Within LDA (VWN), the Ru-Al compound Ru2Al3 (I4/mmm, No. 139) is found to have a D(E) averaged from about 0.2 eV below to about 0.2 eV above EF of 0.284 states/eV per atom. Within AM05, barium yttrium sulfide (Ba2YS3) (P-3m1, No. 164) is found to have a D(E) averaged from about 0.2 eV below to about 0.2 eV above EF of 0.272 states/eV per atom. Within r2SCAN, the V-Ti-Rh compound VTiRh6 (P4/mmm, No. 123) is found to have a D(E) averaged from about 0.2 eV below to about 0.2 eV above EF of 0.625 states/eV per atom. Hg3 Mg1 S2 Se2 (R-3m, No. 166) was studied in r²SCAN+SOC, where its D(E) averaged from about 0.2 eV below to about 0.2 eV above EF equals 0.389 states/eV per atom. Within MS-B86bl, the Sr-Ca-Rh-Ga compound SrCaRhGa (R3m, No. 160) is found to have a D(E) averaged from about 0.2 eV below to about 0.2 eV above EF of 0.690 states/eV per atom and an average Fermi velocity of 4.592 10⁵ m/s. Within PBEsol, the Sr-Mg compound Sr5Mg (P-62m, No. 189) (remark: doubtful: the average over energy may be far from the value at the Fermi level itself, and can even change the other way) is found to have a D(E) averaged from about 0.2 eV below to about 0.2 eV above EF of 1.076 states/eV per atom. I1 La1 O4 P2 (P4/mmm, No. 123) was studied in r2SCAN, where its D(E) averaged from about 0.2 eV below to about 0.2 eV above EF equals 0.264 states/eV per atom. Within LDA (VWN), La1 P1 Se1 Y1 (R3m, No. 160) is found to have a D(E) averaged from about 0.2 eV below to about 0.2 eV above EF of 0.382 states/eV per atom and an average Fermi velocity of 6.065 10⁵ m/s. the Fe-Rh-Al compound FeRh3Al2 (P4/mmm, No. 123) (uniaxially strained by +1.5% along [100]) was studied in HISS, where its D(E) averaged from about 0.2 eV below to about 0.2 eV above EF equals 0.169 states/eV per atom, its spin polarisation near the Fermi level equals -29.25 %, its largest atomic spin magnetic moment equals 3.601 μB, its strain energy Es equals -5.058 meV per atom and its uniaxial tensile stress (negative in compression) equals 5.191 GPa. zirconium palladium antimonide (Zr2PdSb3) (P-4m2, No. 115) was studied in r²SCAN+SOC, where its D(E) averaged from about 0.2 eV below to about 0.2 eV above EF equals 0.461 states/eV per atom. the Ca-Y-Pt compound CaYPt2 (Amm2, No. 38) was studied in r²SCAN+rVV10, where its D(E) averaged from about 0.2 eV below to about 0.2 eV above EF equals 0.414 states/eV per atom and its average Fermi velocity equals 5.457 10⁵ m/s. C1 Pb1 V2 (P63/mmc, No. 194) (lattice parameters set to V2CSn values) was studied in PBEsol, where its D(E) averaged from about 0.2 eV below to about 0.2 eV above EF equals 0.704 states/eV per atom. Within r²SCAN+rVV10, ordered CoGa0.5Al0.5 (P4/mmm, No. 123) is found to have a D(E) averaged from about 0.2 eV below to about 0.2 eV above EF of 0.496 states/eV per atom and an average Fermi velocity of 2.497 10⁵ m/s. the W-Ni-Al compound WNi2Al3 (P4/mmm, No. 123) was studied in WC, where its D(E) averaged from about 0.2 eV below to about 0.2 eV above EF equals 0.379 states/eV per atom. Ta2ZnAl (I4/mmm) was studied in PBEsol, where its D(E) averaged from about 0.2 eV below to about 0.2 eV above EF equals 0.503 states/eV per atom, its second-order elastic constant C11 equals 193.8 GPa, its second-order elastic constant C12 equals 195.8 GPa, its second-order elastic constant C13 equals 127.8 GPa, its second-order elastic constant C33 equals 214.9 GPa and its second-order elastic constant C44 equals 114.6 GPa. Within AM05, lanthanum platinum copper silicide (LaPt2CuSi2) (P-3m1, No. 164) is found to have a D(E) averaged from about 0.2 eV below to about 0.2 eV above EF of 0.542 states/eV per atom.